Calculated properties

[DFT (r2SCAN)] scheelite-type LuVO4 [I41/a], +0.8% uniaxial strain along [100]: strain energy = 0.311 meV atom⁻¹, σ (uniaxial, tension positive) = 1.363 GPa
[rVV10] tetragonal ordered InAs₀.₅P₀.₅ [P4/mmm, no. 123], +1.5% shear, axes [001] and [110] (remark: doubtful: the k-mesh, or the interpolation on it, may be too coarse): strain energy = 0.323 meV atom⁻¹, τ = 0.325 GPa
[GFN1-xTB (tight binding)] rhombohedral GeBi₂Te₄ [R3̄m, no. 166], ε_[112̄0] = -3.6%, uniaxial: strain energy = 4.514 meV atom⁻¹, σ (uniaxial, tension positive) = -1.513 GPa
[PET-OMat-S (machine-learned potential)] orthorhombic SrCaIrPtSn₄ [Amm2, no. 38], ε_biax = +1% in the (001) plane: strain energy = 1.801 meV atom⁻¹, average of the two in-plane principal stresses (tension taken as positive) = 1.184 GPa
[DFT (r2SCAN)] hexagonal MnCoGe [P6₃/mmc, no. 194], ε_[112̄0] = -0.75%, uniaxial (remark: doubtful): strain energy = 0.472 meV atom⁻¹, σ (uniaxial, tension positive) = -1.583 GPa
[PET-OMat-S (machine-learned potential)] trigonal BaScRhO₆ [P3̄1c, no. 163], (0001) plane strained biaxially by -3%, remaining dimensions unchanged: strain energy = 20.10 meV atom⁻¹, average of the two in-plane principal stresses (tension taken as positive) = -7.162 GPa
[DFT (PBEsol)] cubic CsSrH₃ [Pm3̄m, no. 221], ε_[001] = -1%, uniaxial: strain energy = 0.374 meV atom⁻¹, σ (uniaxial, tension positive) = -0.480 GPa
[PET-OMAD-S (machine-learned potential)] Hg2Be2SeTe3 [P3m1], +1.6% biaxial strain in the (10-10) plane: strain energy = 3.782 meV atom⁻¹, average of the two in-plane principal stresses (tension taken as positive) = 1.435 GPa
[BEEF-vdW] monoclinic SrTa₂O₆ [C2/m, no. 12], ε_biax = +0.5% in the (100) plane: strain energy = 0.330 meV atom⁻¹, average of the two in-plane principal stresses (tension taken as positive) = 0.925 GPa
[DFT (PBEsol)] rhombohedral Ga [R3̄m, no. 166], ε_biax = -0.75% in the (0001) plane (remark: doubtful): strain energy = 0.852 meV atom⁻¹
[PET-OMat-S (machine-learned potential)] Al4N2PAs [R3m], +1.2% biaxial strain in the (11-20) plane: strain energy = 3.240 meV atom⁻¹, average of the two in-plane principal stresses (tension taken as positive) = 2.693 GPa
[DFT (r2SCAN)] hexagonal Li₃N [P6/mmm, no. 191], (0001) plane strained biaxially by +2%, remaining dimensions unchanged: strain energy = 4.147 meV atom⁻¹, average of the two in-plane principal stresses (tension taken as positive) = 2.929 GPa
[DFT (LDA)] rock-salt YN [Fm3̄m, no. 225], +2.25% shear, axes [001] and [110]: strain energy = 2.828 meV atom⁻¹, τ = 2.914 GPa
[PET-MAD-S 1.6 (machine-learned potential)] tetragonal BeCN₂ [I4̄2d, no. 122], ε_biax = +1.5% in the (001) plane: strain energy = 1.483 meV atom⁻¹, average of the two in-plane principal stresses (tension taken as positive) = 1.641 GPa
[DFT (PBEsol)] orthorhombic Hf₂Ti₂In [Pmmm, no. 47], ε_biax = +2% in the (001) plane (remark: doubtful): strain energy = 6.549 meV atom⁻¹
[DFT (r2SCAN)] tetragonal ordered Hf₀.₅Zr₀.₅PtPd₂ [P4/mmm, no. 123], ε_biax = -1.6% in the (110) plane: strain energy = 8.313 meV atom⁻¹, average of the two in-plane principal stresses (tension taken as positive) = -5.387 GPa
[SevenNet-l3i5 (machine-learned potential)] orthorhombic CuAlSSe [I2₁2₁2₁, no. 24], (010) plane strained biaxially by +3%, remaining dimensions unchanged: strain energy = 16.78 meV atom⁻¹, average of the two in-plane principal stresses (tension taken as positive) = 4.149 GPa
[DFT (r2SCAN)] Ce2O2Cl5 [Cmmm], -1.5% biaxial strain in the (010) plane: strain energy = 5.104 meV atom⁻¹, average of the two in-plane principal stresses (tension taken as positive) = -2.254 GPa
[SevenNet-0+D3(BJ) (machine-learned potential)] tetragonal Ba₂AgSbO₆ [I4/m, no. 87], ε_[001] = +2.4%, uniaxial: strain energy = 1.992 meV atom⁻¹, σ (uniaxial, tension positive) = 1.739 GPa
[MACE-MPA-0 (machine-learned potential)] cubic MnCo₂Al [Fm3̄m, no. 225], (110) plane strained biaxially by +1.6%, remaining dimensions unchanged: strain energy = 7.840 meV atom⁻¹, average of the two in-plane principal stresses (tension taken as positive) = 6.421 GPa
[EAM (force field)] orthorhombic MgTiAg₄ [Cmmm, no. 65], ε_[100] = +1.5%, uniaxial: strain energy = 0.832 meV atom⁻¹, σ (uniaxial, tension positive) = 1.008 GPa
[SevenNet-0 (machine-learned potential)] tetragonal K₂BaPtO₄ [I4̄m2, no. 119], ε_biax = +2% in the (001) plane: strain energy = 6.886 meV atom⁻¹, average of the two in-plane principal stresses (tension taken as positive) = 2.847 GPa
[PET-OMat-S+D3(BJ) (machine-learned potential)] Te2Se [R3m], -1.2% biaxial strain in the (0001) plane: strain energy = 2.210 meV atom⁻¹, average of the two in-plane principal stresses (tension taken as positive) = -0.982 GPa
[MACE-MPA-0+D3(BJ) (machine-learned potential)] tetragonal K₂NaGeOF₅ [I4mm, no. 107], ε_biax = +2.25% in the (110) plane: strain energy = 3.680 meV atom⁻¹, average of the two in-plane principal stresses (tension taken as positive) = 1.708 GPa
[SevenNet-0 (machine-learned potential)] monoclinic ordered Cd₀.₈Hg₀.₂O [C2/m, no. 12], ε_biax = +1.2% in the (001) plane: strain energy = 1.714 meV atom⁻¹, average of the two in-plane principal stresses (tension taken as positive) = 1.569 GPa
[PET-OMAD-S (machine-learned potential)] monoclinic TiSiGe [P2/c, no. 13], ε_biax = -4.5% in the (010) plane: strain energy = 56.21 meV atom⁻¹, average of the two in-plane principal stresses (tension taken as positive) = -15.19 GPa
[PET-OMat-S (machine-learned potential)] half-Heusler MgCuSb, (001) plane strained biaxially by +3%, remaining dimensions unchanged: strain energy = 16.15 meV atom⁻¹, average of the two in-plane principal stresses (tension taken as positive) = 3.968 GPa
[SevenNet-l3i5 (machine-learned potential)] KNaSrCaI6 [R3], +2% uniaxial strain along [11-20]: strain energy = 0.561 meV atom⁻¹, σ (uniaxial, tension positive) = 0.200 GPa
[SevenNet-l3i5 (machine-learned potential)] trigonal V₂IrNi₂Si₄ [P3m1, no. 156], ε_[0001] = +1%, uniaxial: strain energy = 0.346 meV atom⁻¹, σ (uniaxial, tension positive) = 0.752 GPa
[DFT (PBEsol)] trigonal ordered Mg₀.₂₅Hg₀.₇₅S₀.₆₂₅Se₀.₃₇₅ [P3m1, no. 156], ε_biax = +1.2% in the (112̄0) plane: strain energy = 1.538 meV atom⁻¹, average of the two in-plane principal stresses (tension taken as positive) = 0.838 GPa
[GFN1-xTB (tight binding)] monoclinic CoPtNi₂Si₄ [Pm, no. 6], ε_[100] = +1%, uniaxial (remark: doubtful: it relaxed to a cell whose proportions differ from the given one's by over 8%): strain energy = 0.508 meV atom⁻¹, σ (uniaxial, tension positive) = 1.191 GPa
[rigid-ion Morse (force field)] Ba6ZrO8 [Fm-3m], +6.75% shear strain between [110] and [001]: strain energy = 7.589 meV atom⁻¹, τ = 1.710 GPa